Simulation summary

compound, space group, system, theory, result
ScTe2, Immm, +1.5% uniaxial strain along [010], DFT-r2SCAN, longest center-to-vertex distance in the Sc coordination polyhedron 3.227 Å; strain averaged over the two transverse directions -0.325 %
Sc4P3S, Cmmm, +0.8% biaxial strain in the (100) plane, DFT-r2SCAN, longest center-to-vertex distance in the Sc coordination polyhedron 2.692 Å; strain component in the direction normal to (100) -0.454 %